Calculated properties

According to LAK on r2SCAN geometries, an O atom (bonded to 2 In and 1 Zn; 2.97 Å from the defect) at an O vacancy (charge +2; the missing O was bonded to 1 In, 2 Ga and 1 Zn; nearest metals Ga at 1.9 Å, Ga at 2.0 Å, Zn at 2.1 Å, In at 2.5 Å and Zn at 3.7 Å) in low-density a-InGaZnO4 model with ρ = 5.24 g·cm⁻³ (remark: such values missed their lab check; a learned potential made the glass; includes a lasting rearrangement of the glass) has a ¹⁷O quadrupole coupling constant (C_Q) of 3.84 MHz.
At the r2SCAN+rVV10 level, monoclinic (P21/c) ZrO2 with Sc on 6.25% of the cation sites and compensating vacancies on 1.56% of the O sites (clamped to the polar phase's (001) plane at -3% biaxial strain, in its own lowest orientation, one quasi-random Zr30Sc2O63 cell) shows an average Z*_Born(Sc) of 3.93 e, an average Z*_Born(Zr) of 5.29 e and an average Z*_Born(O) of -2.64 e.